Calculated properties

compound & space group & functional & remark & result \\
\hline
cubic ZnSe(110) grown on cubic CsPbCl₃(110) & - & r2SCAN+rVV10 with HSE06 band edges & - & valence offset (film less substrate) 0.0658 eV; conduction offset (film less substrate) 0.855 eV \\
Be2HfF8 & P-4n2 & r2SCAN meta-GGA & - & net moment 0.00 μB/atom \\
P213 PtAl(100) on P21/c ZrO2(11-1) & - & r2SCAN+rVV10 & this method failed a lab check: work of separation & work of separation 1.24 J/m² \\
Fm-3m NaI(100) on Pm-3m KHgF3(100), fit 4 & - & r2SCAN+rVV10 with HSE06 band edges & - & valence offset (film less substrate) 0.104 eV; conduction offset (film less substrate) 2.41 eV \\